Calculated properties

[r2SCAN+rVV10] clean GaN(10-10) surface, etch step HF(g) → F (on 1 Ga) + H (on 1 N) (HF splitting its H-F bond, starting over Ga and N), 0.99 nm² surface cell (remark: not checked against measurements; no saddle was found): forward barrier from the starting geometry of the path = 0.00 eV
[ωB97M-V//r2SCAN+rVV10] silicon (100)-(2×1) with a single hydrogen on each dimer atom, etch step (*Ge)2(*SiH)SiH + HCl(g) → (*Ge)2SiHCl + *SiH2 (HCl breaking the Si-Si dimer bond; Ge in place of two of the site's Si neighbours), 1.18 nm² surface cell (remark: r2SCAN+rVV10 missed its lab check on barriers): intrinsic activation energy (relative to the adsorbed reactant) = 1.50 eV, relative energy of the transition state, with the separated reactants as zero = 1.34 eV, reverse activation energy = 2.39 eV, Ea,overall (largest rise from any state to a later one) = 1.50 eV
[optB88-vdW//r2SCAN+rVV10] methylated a-SiO2 representing SiOCH, with surface densities of 2.8 nm⁻² for Si-CH3 and 1.4 nm⁻² for OH, reaction tBuCOOH → C5H10O2(CH3)* (in which the surface's Si-C bond parts, with what it took from the surface in brackets; tBuCOOH = pivalic acid), 1.45 nm² supercell (remark: r2SCAN+rVV10 missed its lab check on barriers; one patch of a glass that a learned potential made; the slab may have a lower form): Ea from the adsorbed state = 3.39 eV, transition-state level, with the zero of energy at the separated reactants = 2.35 eV
[r2SCAN+rVV10] otherwise H-terminated 1 ML Ge on Si(001)-(2×1), reaction SiH2* → Si* + H2(g) (elimination from an adsorbed fragment; the group's H leaves with one of its own H atoms) bridging neighbouring atoms of two dimers in one row (Ge and Ge), 2.36 nm² surface cell (remark: not checked against measurements): forward activation energy = 1.99 eV, reverse barrier height with respect to the products in their adsorbed state = 0.78 eV